Simulation summary

At the r2SCAN level, LiSnP (P3m1, No. 156) shows a density of 3.80 g/cm³ and a cohesive energy of 3.10 eV/atom.

At the r2SCAN level, BeB2C2 (Pmm2) shows an energy of formation of 0.02 eV/atom.